Computed values

crystal, symmetry, case, method, vacuum work function [eV]
intermetallic Y5AgIn4(110), "P4/mmm, no. 123", 10.0 Å thick, HSE06, 3.5